At the EAM (force field) level, the (110) surface of V in Im-3m (12.7 Å film) shows a surface energy of 2.12 J/m². Experimentally, V (bcc, Im-3m) has a mean surface energy of 2.5 J/m².
According to DFT-LDA, B2 ruthenium aluminide (110) (t_film = 4.2 Å) (remark: doubtful) has a density of states within about 0.2 eV of the Fermi level of 1.568 states/eV per atom.
At the hybrid DFT (HSE06) level, SrCaTi₂O₆ in I-42m, No. 121 shows a calculated band gap of 3.65 eV.
According to DFT (PBEsol), Fe₂PtPd (100) in I4/mmm, No. 139 (t_film = 7.6 Å) has a work function of 4.86 eV.
According to HSEsol, Sc₃In₂N₅ in R-3m, No. 166 has a calculated band gap of 2.27 eV.
At the DFT-LDA level, Ta₂Nb₂BC (10-10) in P-3m1, No. 164 (t_film = 8.1 Å) shows a density of states within about 0.2 eV of the Fermi level of 0.805 states/eV per atom.
According to DFT (r2SCAN), zinc germanium nitride (010) in P2₁/c, No. 14 (t_film = 12.7 Å) has an ionization potential of 6.04 eV.
According to DFT (PBE), the (11-20) surface of Cd2AsCl in P3m1 (4.5 Å film) has a surface energy of 0.08 J/m².